Ta3NiAl2N (Fd-3m) | r2SCAN meta-GGA | EFG Vzz (Ta) -12.3 ×10²¹ V/m² | ηQ(Ta) 0.43 | magnitude of the Ta quadrupole coupling constant 944 MHz | highest Ta NQR frequency 198 MHz | EFG Vzz (Ni) 1.18 ×10²¹ V/m² | ηQ(Ni) 0.00
Cu3SbTe4 (Pmn2_1) | r²SCAN+rVV10 | EFG Vzz (Sb) -0.98 ×10²¹ V/m² | ηQ(Sb) 0.34 | magnitude of the Sb quadrupole coupling constant 12.8 MHz | highest Sb NQR frequency 3.77 MHz
Fe4Pd15Cu (P4/mmm) | r2SCAN meta-GGA | EFG Vzz (Cu) 0.43 ×10²¹ V/m² | ηQ(Cu) 0.00 | magnitude of the Cu quadrupole coupling constant 2.30 MHz | highest Cu NQR frequency 1.15 MHz
La3Pt4Si2 (C2/m) | r2SCAN meta-GGA | EFG Vzz (Si) 2.70 ×10²¹ V/m² | ηQ(Si) 0.11
Ni2Ge(BO3)2 (R-3) | r²SCAN+U+rVV10 | EFG Vzz (O) -6.12 ×10²¹ V/m² | ηQ(O) 0.87 | magnitude of the O quadrupole coupling constant 3.79 MHz | highest O NQR frequency 1.02 MHz
Rb3IrH6 (Fm-3m) | r2SCAN meta-GGA | EFG Vzz (Ir) 0.00 ×10²¹ V/m² | EFG Vzz (H) 1.37 ×10²¹ V/m² | ηQ(H) 0.00 | magnitude of the H quadrupole coupling constant 0.095 MHz | highest H NQR frequency 0.071 MHz
Ca3Rh9Sn3Si2 (P-62m) | r2SCAN meta-GGA | EFG Vzz (Si) -2.05 ×10²¹ V/m² | ηQ(Si) 0.00
Sr2CuGa (P2_1/m) | r2SCAN meta-GGA | EFG Vzz (Cu) -6.88 ×10²¹ V/m² | ηQ(Cu) 0.14 | magnitude of the Cu quadrupole coupling constant 36.6 MHz | highest Cu NQR frequency 18.4 MHz | EFG Vzz (Ga) 5.13 ×10²¹ V/m² | ηQ(Ga) 0.96
rubidium aluminum molybdate (P-3m1) | r2SCAN meta-GGA | EFG Vzz (Rb) -3.87 ×10²¹ V/m² | ηQ(Rb) 0.00 | magnitude of the Rb quadrupole coupling constant 12.5 MHz | highest Rb NQR frequency 6.25 MHz | EFG Vzz (Al) -0.07 ×10²¹ V/m² | ηQ(Al) 0.00
TaH (Cccm) | r2SCAN meta-GGA | EFG Vzz (Ta) 4.67 ×10²¹ V/m² | ηQ(Ta) 0.43 | magnitude of the Ta quadrupole coupling constant 358 MHz | highest Ta NQR frequency 75.3 MHz | EFG Vzz (H) -0.40 ×10²¹ V/m² | ηQ(H) 0.20
RbLuO2 (R-3m) | r2SCAN meta-GGA | EFG Vzz (Rb) -14.2 ×10²¹ V/m² | ηQ(Rb) 0.00 | magnitude of the Rb quadrupole coupling constant 45.8 MHz | highest Rb NQR frequency 22.9 MHz | EFG Vzz (Lu) 19.1 ×10²¹ V/m² | ηQ(Lu) 0.00
SrCu3Ag2 (P6/mmm) | r2SCAN meta-GGA | EFG Vzz (Sr) 6.44 ×10²¹ V/m² | ηQ(Sr) 0.00 | magnitude of the Sr quadrupole coupling constant 47.5 MHz | highest Sr NQR frequency 7.92 MHz | EFG Vzz (Cu) 4.58 ×10²¹ V/m² | ηQ(Cu) 0.51